First-principles data

crystal, space group, system, functional, remark, result
"Si(111), with one OH on each top Si atom", -, "ordered monolayer of the aminosilane C22H49NSi (O-H* + R-SiMe2(NMe2) → O-SiMe2R* + HNMe2, R = octadecyl)", r²SCAN+rVV10 on rev-vdW-DF2 geometries, this kind of calculation missed its lab check, "packing density with the lowest energy per molecule (out of 2.23, 2.61 and 3.13) 2.61 molecules/nm²"
clean Ru(0001), -, "band of the rock of CH2 bonded to C and three Ru (2 modes per cell) at the reacting site after the step ZnEt* → Zn* + Et* (earlier: ZnEt2 dissociates at its bond to Et), cell area 1.0 nm²", r²SCAN+rVV10, not checked against measurements; the product may have lower forms, "infrared intensity (per cell, field normal to the surface) 0.0 km/mol"
Ga-Zn-O in the amorphous phase (Ga:Zn at. ratio 1:2), -, "O atom (bonded to 1 Ga and 2 Zn at 1.81 to 1.92 Å), pristine structure from quench run 6", r²SCAN with semicore states, such values missed their lab check; a learned potential made the glass, quadrupole coupling C_Q of ¹⁷O 5.63 MHz
RuAl, "Pm3̄m, cubic", "Al lattice sites left vacant at random, 6.1 per 100 lattice sites, i.e. 12% of the Al sublattice, ferromagnetic initialization", LDA on PBEsol geometries, relaxed without spin, mean size of an atom's magnetic moment 0.00 μB; largest size of an atom's magnetic moment 0.00 μB
GaH₂F + H₂ → GaH₃ + HF (gas-phase protonolysis), -, -, transition-state theory with Eckart tunneling on r²SCAN-D4//ωB97X-D3(BJ), the same calculation in ωB97M-V missed its lab check on rates, "log10 of the rate constant in cm³ molecule⁻¹ s⁻¹ (100 °C, high-pressure limit) -24.7; log10 of the rate constant in cm³ molecule⁻¹ s⁻¹ (200 °C, high-pressure limit) -22.0; log10 of the rate constant in cm³ molecule⁻¹ s⁻¹ (300 °C, high-pressure limit) -20.2; log10 of the rate constant in cm³ molecule⁻¹ s⁻¹ (400 °C, high-pressure limit) -18.9"
BAs, F-43m, "interstitial Be at the B core of the 90° Shockley partial, Burgers vector 1/6⟨112⟩, line along ⟨110⟩, glide plane (111), core structure: glide set, with the double-period reconstruction, one defect per 13.5 Å of line", DFT-r2SCAN, not checked against measurements, "transition level above the bulk valence band (+2/+1, in the bulk) 0.86 eV; transition level above the bulk valence band (+1/0, in the bulk) 1.22 eV"
m-HfO₂, -, "Mg substitutional on Hf adjacent to a Ta substitutional on Hf (Mg_{Hf}–Ta_{Hf}), charge 0, spin 1/2, about C1 symmetry, nucleus: O with 3 Hf at 2.03 to 2.15 Å, 2.81 Å from the atom with the most spin", r²SCAN on HSE06 geometries, this charge is never the stable one; in a test radical the isotropic part was over 25% off the all-electron value, isotropic ¹⁷O hyperfine coupling a -9.30 MHz; axial ¹⁷O hyperfine coupling b (A∥ = a + 2b) -8.76 MHz
(0001) facet of LaF₃, -, "ligand transfer F* + HCOOH → HCOO* + HF, which hands HCOO to a top La atom (originally bonded to 9 F), 1.33 nm² surface cell", r²SCAN+rVV10, -, zero-point correction to the adsorption energy before reaction 0.05 eV; zero-point correction to the reaction energy (from the separated reactants to the separated products) -0.07 eV
α-cristobalite SiO2(101) with 4.9 single silanols per nm², -, "band of the O-H stretch of hydrogen-bonded OH bonded to Si (the lower in wavenumber of 2 such; one mode per cell) at the reacting site before the step Sn-O-H* + HfCl4 → Sn-O-HfCl3* + HCl (earlier: SnCl4 binds at O-H and loses Cl as HCl, then H2O replaces the grafted group's Cl with OH, releasing HCl (three times)), 1.6 nm² cell", rev-vdW-DF2, -, mean length of the stretching bonds 0.994 Å
the aqueous oxidation of the Si-H bond of SiH2(SiH3)-H (a cluster model of silicon) by H2O2 with F⁻, -, "3 further explicit waters, etchant at 1 mol/L, its parts already together, an alternative to the lowest path found, multistep oxidation", ωB97M-V/C-PCM//B3LYP-D4, this method missed its lab check, Gibbs energy barrier at 25 °C (largest rise from the reactants or any minimum reached first) 125.8 kJ/mol
short-circuited Ru(0001)/Hf₀.₅Zr₀.₅O₂(111)/Ru(0001) capacitor with a polar Pca2_1 film, -, "6 cation planes thick, ordered alloy, hcp Ru strained to fit the film, abrupt single-domain model, polarization counted from cubic fluorite, with Mo in place of all the outermost cations and 1 O added for each outermost cation at its top interface, polarized toward the top interface", LDA on r²SCAN+rVV10 geometries, "not checked against measurements; rough, as the potential in the film isn't linear; the film became distorted at an interface", shift of the top interface's electron barrier from the stoichiometric interface's 0.26 eV
amorphous Al₂O₃ on an amorphous InGaZnO₄ substrate, -, Ga atom (bonded to 3 O at 1.77 to 1.86 Å and 1 N at 2.10 Å; bonded to the added N; 4.2 Å into the amorphous InGaZnO4 from the interface) at an O vacancy with added N (charge +5; 3.5 Å into the amorphous InGaZnO4 from the interface) in a stack, PBEsol ΔSCF on HSE06 geometries, atoms' shifts narrowly missed their lab check; one small model of the interface; includes a wider rearrangement of the stack; an unsure alignment; atoms move off their sites; the defect has rebonded away from its first site; a final state kept from drawing electrons into an empty level, core-level Ga 2p binding-energy shift (relative to the mean line inside the amorphous InGaZnO4 without the defect) 1.07 eV; initial-state part of the Ga 2p shift (relative to the mean line inside the amorphous InGaZnO4 without the defect) 1.24 eV; final-state (screening) part of the Ga 2p shift (relative to the mean line inside the amorphous InGaZnO4 without the defect) -0.17 eV